r2SCAN predicts that trigonal Zr2Pd2N(0001) surface (P-3m1, #164) has a vacuum work function of 4.0 eV.
r2SCAN gives orthorhombic HfTa2N5(041) surface (Cmcm, #63) a vacuum work function of 3.9 eV.